SOGGA11 predicts that As4Ca2In2Sr (C2/m) has an enthalpy of formation of -0.88 eV atom⁻¹.

GFN1-xTB (tight binding) predicts that ordered In0.25Ga0.75N (Pmm2) (external pressure of 4 GPa) has a cell volume per atom of 13.3 Å³ per atom.